DFT results

With r2SCAN, we obtain for diffusion of the O interstitial or interstitialcy along the Σ7 (21-30) twin boundary in WC-type TaN (remark: not checked against measurements) a segregation energy relative to the same defect in bulk TaN (negative = favourable) of -4.00 eV.